Simulation summary

When MgVO$_2$ (R$\bar{3}$m, #166) is calculated with r2SCAN+U+rVV10, the formation energy from the elements is -2.60 eV/atom.
We ran a fit to the RPA's screening (on r2SCAN's bands) on La$_3$Bi$_9$O$_{16}$(NO$_3$)$_4$ (Pmm2, #25) and found that its range-separation parameter is 1.31 Å⁻¹.
We ran hybrid DFT (HSE06) on Bi3InTe6 (R3m) and found that its calculated minimum vertical gap between the valence and conduction bands is 0.95 eV and its calculated fundamental gap including spin–orbit effects is 0.00 eV.
We ran DFT (r2SCAN) on CuZnNiTeO$_6$ (Ibca, #73) and found that its maximum local moment m$_{max}$ is 1.64 μ_B, its magnetization is 0.00 T and its ferromagnetic stabilization energy relative to the lowest competing magnetic order is -7 meV per magnetic atom.
When RbSc3Ta2Te2O16 (P2/c) is calculated with DFT (r2SCAN), the cell volume per atom is 12.8 Å³/atom.
When Ba9Ga8C48 (P-6m2) is calculated with r2SCAN+rVV10, the cell volume per atom is 15.1 Å³/atom.
When PrGaO$_3$ (praseodymium gallate) (R$\bar{3}$c, #167) (element: O, temperature: 1200, vacancies: 2) is calculated with PET-OMat corrected by r2SCAN+U, by classical dynamics, the log10 of the O tracer diffusion coefficient (or its upper bound) at 1200 K with 2% O vacancies, from MD with a DFT-corrected potential is -6.22 cm²/s, the log₁₀ of the 1200 K O ionic conductivity σ (O vacancy fraction 2%, may be an upper limit) is -0.63 log₁₀ of S/cm and the O diffusion activation energy E$_a$ (2% of O sites vacant, MD with a DFT-corrected MLIP) is 0.46 eV.
We ran DFT (r2SCAN) on Ni$_5$Ge$_4$Si (P2$_1$/c, #14) and found that its calculated energy gap is 0.00 eV.
We ran DFT (LDA) on rocksalt gallium nitride (Fm$\bar{3}$m, #225) and found that its formation energy from the elements is -0.33 eV/atom. Experimentally, GaN (P63mc) has a formation enthalpy of -37.7 kcal/mol (N2 equilibrium pressure).
We ran DFT (r2SCAN) on Ba9As2Se6 (Cmcm) and found that its bulk modulus is 33 GPa.
We ran DFT (r2SCAN) on a (211) slab of Ta$_3$MoNi$_2$N (Fd$\bar{3}$m, #227) (spin-unpolarized) and found that its surface formation energy is 3.02 J/m².
We ran DFT (r2SCAN) on Zr$_3$C$_2$Bi$_2$ (R$\bar{3}$m, #166) and found that its formation energy from the elements is -0.79 eV/atom.
When chalcopyrite-type CuPN$_2$ is calculated with DFT (r2SCAN), the formation energy from the elements is -0.27 eV/atom.
When a Cu interstitial (Cu$_{\mathrm{i}}$) in Li$_3$Zn$_4$NbSe$_4$S$_4$ (P$\bar{4}$, #81) is calculated with DFT (r2SCAN) (remark: with one Li atom pushed out of its site), the relaxation volume of one Cu interstitial is -1.7 Å³.
We ran DFT (r2SCAN) on AlSi4C4N (Pmn21) and found that its density ρ is 3.23 g cm⁻³, its decomposition energy (negative if stable) is 16 meV/atom and its E$_{coh}$ is 6.30 eV/atom.
When Pt$_2$MnAl (P4/mmm, #123) is calculated with DFT (r2SCAN), the cell volume per atom is 14.5 Å³/atom.